First-principles data

r²SCAN+rVV10 run on Br₁₀OTa₂Te₄ in P1̄ finished: gap slope with pressure = -97.9 meV/GPa, calculated gap slope with log volume = 1.58 eV, calculated least direct gap slope with log volume = 1.70 eV, hydrostatic bulk modulus = 16.1 GPa
r2SCAN run on Na₂O₁₃Ti₆ in C2/m finished: gap slope with pressure = 19.6 meV/GPa, calculated gap slope with log volume = -2.39 eV, calculated least direct gap slope with log volume = -2.33 eV, hydrostatic bulk modulus = 122 GPa
r²SCAN+rVV10 run on C₁₀H₁₈N₂O₃ in P2₁ finished: gap slope with pressure = -42.3 meV/GPa, calculated gap slope with log volume = 0.47 eV, calculated least direct gap slope with log volume = 0.55 eV, hydrostatic bulk modulus = 11.0 GPa
r²SCAN+rVV10 run on AsCa₃P in P2₁/c finished: gap slope with pressure = 22.7 meV/GPa, calculated gap slope with log volume = -1.00 eV, calculated least direct gap slope with log volume = -1.00 eV, hydrostatic bulk modulus = 43.8 GPa
r2SCAN run on LaGaIrO6 in P-31c finished: gap slope with pressure = -3.7 meV/GPa, calculated gap slope with log volume = 0.53 eV, calculated least direct gap slope with log volume = 0.24 eV, log moment slope with log volume = 0.08, hydrostatic bulk modulus = 142 GPa
r²SCAN+rVV10 run on AsAuSe in Pca2₁ finished: gap slope with pressure = -157 meV/GPa, calculated gap slope with log volume = 5.30 eV, calculated least direct gap slope with log volume = 3.57 eV, hydrostatic bulk modulus = 33.8 GPa
r2SCAN run on BrHoO₄W in P1̄ (remark: 4f levels left out) finished: gap slope with pressure = -25.1 meV/GPa, calculated gap slope with log volume = 1.43 eV, calculated least direct gap slope with log volume = 1.66 eV, hydrostatic bulk modulus = 57.1 GPa
r²SCAN+rVV10 run on ordered SnSe₀.₅S₁.₅ in P1̄ finished: gap slope with pressure = -180 meV/GPa, calculated gap slope with log volume = 4.33 eV, hydrostatic bulk modulus = 24.1 GPa